r²SCAN+rVV10 run on bilayer of WSSe (S-W-Se from the bottom) on WSSe (Se-W-S from the bottom) with its upper layer shifted 5/12 of the cell's long diagonal from AbA AbA stacking, at +4% biaxial strain, sites lettered from the bottom, anions in capitals, AbA BcB is at 1/3 (remark: not checked against measurements) finished: ΔE_tot w.r.t. AbA BcB stacking = 9.95 meV per unit cell, interlayer spacing d (between the facing atomic planes) = 3.106 angstrom, change in electrostatic potential from the bottom vacuum to the top vacuum = -47.9 mV